Calculated properties

Formula, Symmetry, Theory, Peak power factor with holes at 600 K by AMSET along the best axis [μW/(cm K²)], Conductivity with 10¹⁹ holes per cm³ at 600 K by AMSET [S/cm], Mobility with 10¹⁹ holes per cm³ at 600 K by AMSET [cm²/(V s)]
orthorhombic Au2BaP4, "Fddd, orthorhombic", "AMSET without the carriers' screening of phonons (r²SCAN's bands fitted to HSE06's, with spin-orbit coupling)", 47.3, 60, 37